Computed values

OH-terminated α-cristobalite SiO2(101) with 4.9 single Si-OH groups per nm², band of the Si-O stretch of OH bonded to Hf and Si (mixed with the torsion of OH bonded to Si; 2 modes per cell) at the reacting site before the step Hf-O-H* + ZnEt2 → Hf-O-ZnEt* + C2H6 (earlier: HfCl4 binds at O-H and loses Cl as HCl, then H2O replaces the grafted group's Cl with OH, releasing HCl (three times)), 1.6 nm² cell | r2SCAN+rVV10 (remark: not checked against measurements) | integrated IR absorption intensity per cell, polarised along the surface normal 32 km/mol
fully passivated Si(100)-2×1 with one OH on each dimer atom along one side of the row and one H on each along the other, band of the Si-O stretch of OH bonded to Si (one mode per cell) at the reacting site after the step O-H* + MoO2Cl2 → O-MoO2Cl* + HCl, 1.2 nm² cell | r2SCAN+rVV10 (remark: not checked against measurements; the product may have lower forms) | integrated IR absorption intensity per cell, polarised along the surface normal 21 km/mol